At the r²SCAN level, Sb8 Sc1 Se8 Ta40 (P4/mmm, No. 123) shows a volume of 21.3 Å³/atom. At the r2SCANh level, Al2 Cu1 Li1 S4 (Pc, No. 7) shows a volume of 19.1 Å³/atom. At the r²SCAN level, strontium hexafluorogermanate (R-3, No. 148) shows a volume of 15.0 Å³/atom. According to r²SCAN, Ca18HfOsMo4O36 (P-3) has a volume of 14.0 Å³/atom. According to r2SCAN+rVV10, Br4 Mg1 S5 (P1, No. 1) has a volume of 28.7 Å³/atom. According to r2SCAN+rVV10, F2 Lu1 N6 Y5 Zr1 (R3m, No. 160) has a volume of 13.8 Å³/atom. At the r²SCAN level, Na7 Nb2 O9 (P-1, No. 2) shows a volume of 12.2 Å³/atom. At the r²SCAN level, Ge1 Na2 O24 P6 Sb2 Sr1 (C2/m, No. 12) shows a volume of 12.6 Å³/atom. According to r²SCAN, Mg3 N8 Ni1 Ti4 (R-3m, No. 166) has a volume of 9.6 Å³/atom. At the r²SCAN level, Au15 In3 Mg3 Zn7 (R3, No. 146) shows a volume of 17.1 Å³/atom. At the r2SCAN+rVV10 level, Bi8 Pb9 Te9 (Amm2, No. 38) (spin polarisation off) shows a volume of 34.5 Å³/atom. According to r2SCAN+D4, As1 O5 Ta1 (Cc, No. 9) has a volume of 13.3 Å³/atom. At the r²SCAN level, Cu3 K3 S7 W2 (P21, No. 4) shows a volume of 26.4 Å³/atom. At the r2SCAN+U level, Cr1 Ni16 O32 Si7 (P-43m, No. 215) shows a volume of 9.4 Å³/atom. At the r²SCAN level, Ni1 Pd4 Pt8 Sc1 (P-1, No. 2) shows a volume of 15.1 Å³/atom. At the optB86b-vdW level, Ba1 Cd1 Si1 (P4/nmm, No. 129) shows a volume of 27.7 Å³/atom.